Simulation summary

Compound  Symmetry  Method  Result
Sc2O7Te2  C2/c, no. 15  r²SCAN  electron density of states mass 5.7 m_e; effective density of conduction states at 300 K 3.4e+20 per cm³; distance to the next conduction band 0.00 eV; hole mass 8.1 m_e; hole density of states mass 9.5 m_e; effective density of valence states at 300 K 7.3e+20 per cm³
MnTl2Br4  P21/m, no. 11  r2SCAN+U+rVV10  electron density of states mass 0.92 m_e; effective density of conduction states at 300 K 2.2e+19 per cm³; distance to the next conduction band of its spin 0.11 eV; hole mass 2.2 m_e; hole density of states mass 5.9 m_e; effective density of valence states at 300 K 3.6e+20 per cm³
Sc2CeNa3S6  C2/m, no. 12  r²SCAN  electron density of states mass 1.0 m_e; effective density of conduction states at 300 K 2.7e+19 per cm³; distance to the next conduction band of its spin 0.20 eV; distance to the conduction bottom of the other spin 0.05 eV; hole density of states mass 22 m_e; effective density of valence states at 300 K 2.6e+21 per cm³
BiSnTaO6  P-31c  r²SCAN  electron density of states mass 0.50 m_e; effective density of conduction states at 300 K 8.9e+18 per cm³; distance to the next conduction band 0.50 eV; hole mass 0.61 m_e; hole density of states mass 0.59 m_e; effective density of valence states at 300 K 1.1e+19 per cm³
Te2O5  P21  r²SCAN  electron density of states mass 1.5 m_e; effective density of conduction states at 300 K 4.5e+19 per cm³; distance to the next conduction band 2.07 eV; hole mass 3.8 m_e; hole density of states mass 5.3 m_e; effective density of valence states at 300 K 3.1e+20 per cm³
La2GeI2  R-3m, no. 166  r2SCAN+rVV10  electron density of states mass 2.6 m_e; effective density of conduction states at 300 K 1e+20 per cm³; distance to the next conduction band 1.55 eV; hole mass 1.2 m_e; hole density of states mass 6.4 m_e; effective density of valence states at 300 K 4.1e+20 per cm³
KFePdO4  P2/m  r2SCAN+U  electron density of states mass 5.9 m_e; effective density of conduction states at 300 K 3.6e+20 per cm³; distance to the next conduction band of its spin 0.00 eV; hole mass 2.3 m_e; hole density of states mass 4.8 m_e; effective density of valence states at 300 K 2.6e+20 per cm³
barium hypomanganate  R-3m, no. 166  r2SCAN+U  electron density of states mass 7.9 m_e; effective density of conduction states at 300 K 5.6e+20 per cm³; distance to the next conduction band of its spin 0.26 eV; hole mass 8.1 m_e; hole density of states mass 11 m_e; effective density of valence states at 300 K 8.7e+20 per cm³
CsFeInCl6  C2  r2SCAN+U+rVV10  electron density of states mass 8.7 m_e; effective density of conduction states at 300 K 6.4e+20 per cm³; distance to the next conduction band of its spin 0.24 eV; distance to the conduction bottom of the other spin 0.15 eV; hole mass 13 m_e; hole density of states mass 11 m_e
Np2ScRb3S6  C2/m, no. 12  r2SCAN+rVV10  electron density of states mass 0.68 m_e; effective density of conduction states at 300 K 1.4e+19 per cm³; distance to the next conduction band of its spin 0.38 eV; distance to the conduction bottom of the other spin 0.31 eV; hole mass 1.2 m_e; hole density of states mass 1.7 m_e
RbTlNpBr6  P-31c  r2SCAN+rVV10  electron density of states mass 11 m_e; effective density of conduction states at 300 K 8.8e+20 per cm³; distance to the next conduction band of its spin 0.00 eV; distance to the conduction bottom of the other spin 0.63 eV; hole mass 5.6 m_e; hole density of states mass 7.1 m_e
Cm2GeBr2  P-3m1, no. 164  r2SCAN+rVV10  electron density of states mass 0.72 m_e; effective density of conduction states at 300 K 1.5e+19 per cm³; distance to the next conduction band of its spin 0.00 eV; hole mass 1.5 m_e; hole density of states mass 2.7 m_e; effective density of valence states at 300 K 1.1e+20 per cm³
Zn2Sr2Sb2O  P63/mmc, no. 194  r²SCAN  electron density of states mass 0.93 m_e; effective density of conduction states at 300 K 2.3e+19 per cm³; distance to the next conduction band 0.08 eV; hole mass 0.32 m_e; hole density of states mass 0.62 m_e; effective density of valence states at 300 K 1.2e+19 per cm³
SnFr2At2Cl2  I4/mmm, no. 139  r2SCAN+rVV10  electron density of states mass 0.79 m_e; effective density of conduction states at 300 K 1.8e+19 per cm³; distance to the next conduction band 0.00 eV; hole mass 0.36 m_e; hole density of states mass 0.97 m_e; effective density of valence states at 300 K 2.4e+19 per cm³
K3BF6  Cmc21, no. 36  r²SCAN  electron density of states mass 0.62 m_e; effective density of conduction states at 300 K 1.2e+19 per cm³; distance to the next conduction band 2.13 eV; hole density of states mass 32 m_e; effective density of valence states at 300 K 4.5e+21 per cm³; distance to the next valence band 0.00 eV
AlInZnTe4  I-4, no. 82  r2SCAN+rVV10  electron density of states mass 0.33 m_e; effective density of conduction states at 300 K 4.8e+18 per cm³; distance to the next conduction band 0.87 eV; hole mass 0.57 m_e; hole density of states mass 1.3 m_e; effective density of valence states at 300 K 3.5e+19 per cm³